Q: What does B3LYP-D4/C-PCM give for InF$_{2}$(H$_{2}$O)-OIn(OH)$_{2}$(H$_{2}$O)(aq) (before any attack on the bond shown by the dash, its lowest tautomer has a proton moved)?
A: The In–O distance to the leaving group is 2.104 Å.

Q: What does B3LYP-D4/C-PCM give for the first transition state for In–O bond cleavage in In(OH)F(H$_{2}$O)-OIn(OH)$_{2}$(H$_{2}$O) (In$_{2}$O$_{3}$ cluster model) by H$_{3}$PO$_{4}$ in water (3 further explicit waters, etchant at 1 mol/L, a path on which the metal first binds the new group; at this point: In-O forms)?
A: The In–O distance to the leaving group is 2.144 Å, the unsigned wavenumber of the imaginary mode is 97 cm^-1, the bond-forming In–O distance is 2.944 Å and the ∠(forming bond, bond to LG) is 96 °.

Q: What does B3LYP-D4/C-PCM give for the third transition state in the aqueous cleavage of the In-O bond of [In(OH)3-OSi(OH)3]⁻ (a cluster model of a silicate of In) by HF with H3O⁺ (3 further explicit waters, etchant at 1 mol/L, its parts already together, a path on which the metal first binds the new group; at this point: In-O breaks)?
A: The In–O distance to the leaving group is 3.224 Å and the unsigned wavenumber of the imaginary mode is 58 cm^-1.

Q: What does B3LYP-D4/C-PCM give for the transition state in the aqueous cleavage of the In-O bond of In(OH)2(H2O)-OSn(OH)3 (a cluster model of an oxide of In, Ga, Zn or Sn, such as IGZO or ITO) by OH⁻ (3 further explicit waters, etchant at 1 mol/L, hydrolysis; at this point: In-O breaks)?
A: The In–O distance to the leaving group is 3.169 Å and the unsigned wavenumber of the imaginary mode is 57 cm^-1.

Task: estimate the ωB97X-D3(BJ) result for gaseous InOBr⁻ (doublet, anion of: bromooxoindium).
Answer: indium–oxygen distance 1.947 Å, indium–bromine distance 2.670 Å and Br–In–O angle 119 °

Task: estimate the B3LYP-D4/C-PCM result for the second transition state in the aqueous cleavage of the In-O bond of In(OH)2(H2O)-OIn(OH)2(H2O) (a cluster model of In2O3) by oxalic acid (3 further explicit waters, etchant at 1 mol/L, a path on which the metal first binds the new group; at this point: In-O forms).
Answer: In–O distance to the leaving group 2.177 Å, unsigned wavenumber of the imaginary mode 37 cm^-1, bond-forming In–O distance 3.238 Å and ∠(forming bond, bond to LG) 77 °

Task: estimate the ωB97X-D3(BJ) result for the gas-phase protolysis In(CH3)3 + HCOOH → In(HCOO)(CH3)2 + CH4.
Answer: In-O distance (new bond, first product) 2.26 Å, Mayer bond order of the new In-O bond in the first product 0.81, Hirshfeld stockholder charge on the first product's indium atom 0.65 e, length of the new hydrogen–carbon bond in the second reaction product 1.10 Å and MBO(H–C) for the new bond in the second product 1.00

Q: What does B3LYP-D4/C-PCM give for the third transition state in the aqueous cleavage of the In-O bond of In(OH)2(H2O)-OIn(OH)2(H2O) (a cluster model of In2O3) by HO2⁻ (keeping its O-O bond) (3 further explicit waters, etchant at 1 mol/L, a path on which the metal first binds the new group; at this point: In-O breaks)?
A: The In–O distance to the leaving group is 3.108 Å and the unsigned wavenumber of the imaginary mode is 80 cm^-1.